{"compound": "TiMo5Al2", "space_group": "P-4m2", "system": "Zn substitutional on Al, 12.5% Zn doping", "method": "DFT (r2SCAN)", "density of states within about 0.4 eV of the Fermi energy [states/eV per atom]": 0.657}
{"compound": "Pd7CuAs2", "space_group": "I4/mmm", "system": "Si substitutional on As, 1/6 substitution", "method": "r2SCAN+SOC", "density of states within about 0.4 eV of the Fermi energy [states/eV per atom]": 0.446}
{"compound": "Mo4Ni3", "space_group": "P6/mmm", "system": "Cu substitutional on Ni, 8.33% Cu doping", "method": "hybrid DFT (HSE06)", "remark": "doubtful: the cells may differ in a second way, such as a distortion that only some of them made, so their differences needn't come from the stated change", "density of states within about 0.4 eV of the Fermi energy [states/eV per atom]": 0.737}
{"compound": "Pd3Al", "space_group": "I4/mcm", "method": "hybrid DFT (HSE06)", "density of states within about 0.4 eV of the Fermi energy [states/eV per atom]": 0.334}
{"compound": "LaPtGe3", "space_group": "P2/m", "system": "Al substituting for Ge (site 2 of 3), 8.33% Al", "method": "OFR2", "remark": "doubtful: the cell isn't fully relaxed", "density of states within about 0.4 eV of the Fermi energy [states/eV per atom]": 0.345}
{"compound": "Ta3WS7Se", "space_group": "Cm", "system": "Br substitutional on S (site 2 of 7), 1/21 substitution", "method": "HSE06+D3(BJ)", "density of states within about 0.4 eV of the Fermi energy [states/eV per atom]": 0.391}
{"compound": "Co4NiAg3", "space_group": "Pmm2", "system": "Au substitutional on Ni, 1/4 substitution", "method": "DFT (r2SCAN)", "density of states within about 0.4 eV of the Fermi energy [states/eV per atom]": 0.705, "spin polarization around the Fermi energy [%]": -60.08, "total spin moment ms of the cell [Bohr magnetons]": 32.15, "largest on-site spin moment [Bohr magnetons]": 2.049}
{"compound": "Ti3WZn2", "space_group": "P4/mmm", "method": "HSEsol", "density of states within about 0.4 eV of the Fermi energy [states/eV per atom]": 0.599}
{"compound": "Co7NiSiGe3", "space_group": "Pm", "system": "Al substitutional on Ge (site 3 of 3), 1/6 substitution", "method": "DFT (r2SCAN)", "density of states within about 0.4 eV of the Fermi energy [states/eV per atom]": 0.713, "spin polarization around the Fermi energy [%]": -39.88, "total spin moment ms of the cell [Bohr magnetons]": 11.74, "largest on-site spin moment [Bohr magnetons]": 1.175}
{"compound": "Ir2CoNiAl4", "space_group": "P4/mmm", "system": "neutral O in an interstitial position, 32-atom host supercell", "method": "DFT (PBEsol)", "density of states within about 0.4 eV of the Fermi energy [states/eV per atom]": 0.372, "spin polarization around the Fermi energy [%]": 5.97, "total spin moment ms of the cell [Bohr magnetons]": 1.571, "largest on-site spin moment [Bohr magnetons]": 0.424}
{"compound": "SnGe3", "space_group": "C2", "system": "neutral Sn vacancy (site 1 of 2), 36-atom host supercell", "method": "mBEEF", "density of states within about 0.4 eV of the Fermi energy [states/eV per atom]": 0.222}
{"compound": "Co2ZrTi2Ge4", "space_group": "C2/m", "method": "mBEEF", "density of states within about 0.4 eV of the Fermi energy [states/eV per atom]": 0.620}
{"compound": "CoPd4Ni4", "space_group": "I4/mmm", "method": "DFT (PBEsol)", "density of states within about 0.4 eV of the Fermi energy [states/eV per atom]": 1.355, "spin polarization around the Fermi energy [%]": -66.83, "largest on-site spin moment [Bohr magnetons]": 2.050}
{"compound": "HfAgZn", "space_group": "I4mm", "system": "neutral Zn vacancy, 27-atom host supercell", "method": "DFT (PBEsol)", "density of states within about 0.4 eV of the Fermi energy [states/eV per atom]": 0.765}
{"compound": "Ag6Sn5", "space_group": "C2/m", "system": "neutral Sn vacancy (4-fold site), 33-atom host supercell", "method": "hybrid DFT (HSE06)", "density of states within about 0.4 eV of the Fermi energy [states/eV per atom]": 0.307}
{"compound": "UV2", "space_group": "Fd-3m", "system": "neutral vanadium vacancy, 24-atom host supercell", "method": "DFT (PBEsol)", "remark": "doubtful: the average over energy may be far from the value at the Fermi level itself, and can even change the other way", "density of states within about 0.4 eV of the Fermi energy [states/eV per atom]": 1.825}
{"compound": "Co3In2O8", "space_group": "C2/m", "system": "neutral interstitial In, 26-atom host supercell", "method": "DFT (LDA)", "remark": "doubtful: a label or description may not fit the structure that was computed", "density of states within about 0.4 eV of the Fermi energy [states/eV per atom]": 0.599, "spin polarization around the Fermi energy [%]": -15.18, "total spin moment ms of the cell [Bohr magnetons]": 2.305, "largest on-site spin moment [Bohr magnetons]": 0.990}
{"compound": "Ba3Au8Sn3", "space_group": "P-1", "method": "hybrid DFT (HSE06)", "density of states within about 0.4 eV of the Fermi energy [states/eV per atom]": 0.352}
{"compound": "WMoSTe3", "space_group": "Pm", "system": "Br substitutional on Te (site 3 of 6), 1/12 substitution", "method": "DFT (r2SCAN)", "density of states within about 0.4 eV of the Fermi energy [states/eV per atom]": 0.301}
{"compound": "La4Sb3O4", "space_group": "C2", "system": "neutral O vacancy (site 2 of 3), 33-atom host supercell", "method": "DFT (r2SCAN)", "density of states within about 0.4 eV of the Fermi energy [states/eV per atom]": 0.213}
{"compound": "Au2AgInSb", "space_group": "P3m1", "system": "neutral Ag on the Sb site, 30-atom host supercell", "method": "optB88-vdW", "density of states within about 0.4 eV of the Fermi energy [states/eV per atom]": 0.348}
{"compound": "quadruple perovskite SrFe4Cu3O12", "space_group": "Im-3", "method": "DFT (r2SCAN)", "remark": "doubtful", "density of states within about 0.4 eV of the Fermi energy [states/eV per atom]": 0.239, "spin polarization around the Fermi energy [%]": 13.17, "largest on-site spin moment [Bohr magnetons]": 3.270}
{"compound": "Ag4Zn5", "space_group": "I4/mmm", "system": "In substitutional on Zn (next to 4 Ag and 8 Zn), 1/15 substitution", "method": "DFT (PBEsol)", "density of states within about 0.4 eV of the Fermi energy [states/eV per atom]": 0.237}
{"compound": "Ag2In", "space_group": "Pnma", "system": "neutral In on the Ag site (site 1 of 2), 24-atom host supercell", "method": "r2SCAN+D3(BJ)-ATM", "density of states within about 0.4 eV of the Fermi energy [states/eV per atom]": 0.289}
{"compound": "Zr2Nb2C3", "space_group": "R-3m", "system": "neutral C vacancy (next to 6 Nb), 28-atom host supercell", "method": "DFT (r2SCAN)", "density of states within about 0.4 eV of the Fermi energy [states/eV per atom]": 0.440}
{"compound": "Sr2Pt3Zn6", "space_group": "P-62m", "method": "hybrid DFT (HSE06)", "density of states within about 0.4 eV of the Fermi energy [states/eV per atom]": 0.316}
{"compound": "FeAlGe", "space_group": "P4_2/mmc", "system": "Ga substitutional on Al, 12.5% Ga doping", "method": "DFT (PBEsol)", "density of states within about 0.4 eV of the Fermi energy [states/eV per atom]": 0.679}
{"compound": "Hf3Pt4Si4", "space_group": "C2/m", "system": "As substitutional on Si (next to 3 Hf and 6 Pt), 1/12 substitution", "method": "mBEEF", "density of states within about 0.4 eV of the Fermi energy [states/eV per atom]": 0.292}
{"compound": "Ta2MoVS8", "space_group": "Pmm2", "system": "neutral H in an interstitial position, 24-atom host supercell", "method": "DFT (LDA)", "density of states within about 0.4 eV of the Fermi energy [states/eV per atom]": 0.491, "total spin moment ms of the cell [Bohr magnetons]": 0.000, "largest on-site spin moment [Bohr magnetons]": 0.000}
{"compound": "WMoPt2", "space_group": "Pm", "method": "r2SCAN+SOC", "density of states within about 0.4 eV of the Fermi energy [states/eV per atom]": 0.734}
{"compound": "InGaAsSb", "space_group": "P4mm", "system": "Si substitutional on As, 1/8 substitution", "method": "DFT (PBEsol)", "density of states within about 0.4 eV of the Fermi energy [states/eV per atom]": 0.408}
{"compound": "Pd2Ge", "space_group": "I4/mmm", "system": "Zn substitutional on Ge, 1/8 substitution", "method": "DFT (r2SCAN)", "density of states within about 0.4 eV of the Fermi energy [states/eV per atom]": 0.411}